Within DFT-r2SCAN, Ac2(CN2)S2 [C2/m] is found to have a calculated energy band gap of 3.5 eV.
Ba2MgAu6Al [R-3m] was studied in DFT-r2SCAN, where its formation energy per atom equals -0.6 eV atom⁻¹.